Calculations on tetragonal CsOs16Sb2Si14 in No. 139 with DFT-r2SCAN yield a bulk modulus of 131 GPa.
Calculations on hexagonal intermetallic Pt6Ga5Sn in No. 189 with DFT-PBEsol yield a density of 13.18 g/cm³, an energy above competing phases of 30 meV/atom and a states at Fermi level of 0.32 per eV per atom.
With DFT-HSE06, we obtain for monoclinic Mg2N4SbTm in No. 13 (remark: 4f levels left out) a calculated least direct gap of 3.27 eV and a calculated band gap with spin-orbit coupling of 3.26 eV.
With DFT-HSE06, we obtain for monoclinic lanthanum oxyorthosilicate a calculated least direct gap of 6.30 eV and a calculated band gap with spin-orbit coupling of 6.22 eV. Experiment gives it an optical gap of 4.94 eV (undoped, indirect-allowed Tauc plot, diffuse reflectance).
With DFT-r2SCAN, we obtain for monoclinic indium titanium oxide In2Ti5O12 in No. 12 a magnetic moment of 0.00 μB/atom.
Calculations on orthorhombic FO5PW in No. 63 with HSE06+D3 yield a calculated band gap of 4.60 eV.
Calculations on rhombohedral As2BaNi2O8 in No. 148 with DFT-r2SCAN yield a bulk modulus of 70 GPa.
With DFT-PBEsol, we obtain for hexagonal intermetallic Zr5Al4 in No. 193 a volume of 19.4 Å³/atom.
With r2SCAN+rVV10, we obtain for a (10-14) slab of rhombohedral calcium tin telluride CaSnTe2 in No. 166 an ionization potential of 4.25 eV.
With DFT-r2SCAN, we obtain for Sr23SnSi8O40 in P4 a magnetic moment of 0.00 μB/atom.
Calculations on a (21-31) slab of hexagonal magnesium platinum boride Mg3Pt5B in No. 193 with DFT-r2SCAN yield a surface energy of 1.10 J/m2.
With GW (G0W0@r2SCAN), we obtain for hexagonal Ac3AgSe7Si in No. 173 (start: r²SCAN) a calculated band gap of 2.99 eV.
Calculations on a dilute Pt solute in RuB2 in Pmmn with DFT-r2SCAN yield a heat of solution of Pt on Ru's site of 1.06 eV, a heat of solution of Pt on Ru's site at saturation of 1.49 eV, a change of volume by one atom of Pt on Ru's site of 2.7 Å³ and a binding energy of Pt on Ru's site with a vacancy of 0.91 eV.
Calculations on a (112) slab of monoclinic intermetallic NaPt8 in No. 12 with DFT-r2SCAN yield a surface energy of 1.44 J/m2.
Calculations on orthorhombic AsBa2KO in No. 62 with r2SCAN+rVV10 yield a magnetic moment of 0.00 μB/atom.
With DFT-HSE06, we obtain for trigonal HLi53N18 in No. 156 a density of 1.72 g/cm³ and an energy above competing phases of 7 meV/atom.
With DFT-r2SCAN, we obtain for rhombohedral zirconium indium carbide Zr6In2C5 in No. 166 a formation energy of -0.86 eV/atom.
With DFT-r2SCAN, we obtain for orthorhombic intermetallic Mo3NiPt2 in No. 59 a magnetic moment of 0.00 μB/atom.
With r2SCAN+rVV10, with faces that a learned potential relaxed and DFT didn't, we obtain for Ba3Ti2O5Br2 in I4/mmm a formation energy of a 5 nm particle, from slabs that a learned potential relaxed and DFT didn't of -2.946 eV per atom.
Calculations on a (0001) slab of trigonal intermetallic Mg2Zn in No. 147 with the study of adsorption in HSE06 (starting from r2SCAN's structures) (remark: on one of two sides that nearly tie) yield an adsorption energy of OH by HSE06 of -1.37 eV and an adsorption energy of Cl less that of OH by HSE06 of -0.30 eV.
Calculations on NbSb in P4/n with DFT-r2SCAN yield a magnetic moment of 0.00 μB/atom.
Calculations on a (10-14) slab of rhombohedral Sc2SiTe in No. 166 with BEEF-vdW, on RPBE's structures yield an adsorption energy of O by BEEF-vdW of -1.55 eV.
With DFT-HSE06, we obtain for cubic Al4Cu4IPSe6 in No. 216 a calculated band gap of 1.74 eV.
With DFT-r2SCAN, we obtain for monoclinic Al2Cu2S3Se in No. 5 a magnetic moment of 0.00 μB/atom.